DFT results

Rh3Ga in Fm-3m by r²SCAN+SOC => near-Fermi-level density of states (DOS, window half-width ≈ 0.2 eV) 0.822 states/eV per atom, maximum site-projected spin moment 0.838 μB, highest atom-resolved orbital moment mL in absolute value 0.107 μB
GePb11 in P31m by DFT-LDA (remark: doubtful: it includes the strain energy of another functional's geometry) => formation enthalpy 0.33 eV/atom
HgZn3S3Se in P3m1 by PET-OMAD-S (machine-learned potential) => second-order elastic constant C44 15.82 GPa, Poisson's ratio νH in the Hill approximation 0.348, polycrystalline longitudinal elastic wave velocity vl 4.138 km/s, polycrystalline shear wave velocity 1.999 km/s, elastic-constant Debye temperature TD 241.2 K
LiCa2AgCl6 in R3 by GGA-PBEsol => calculated Eg 3.63 eV
FeRh2In in Pm-3m by r²SCAN => volume per atom 15.0 Å³ per atom
NiAg2Mn2O6 in R3, at 2 GPa by HSE => calculated Eg 2.93 eV
Pb2H3Br in P-3m1 by PET-OMat-S (machine-learned potential) => volume per atom 18.0 Å³ per atom
Sc2IrCrO8 in Cmmm by PBEsol+U+SOC => net magnetic moment μ 0.18 μB/atom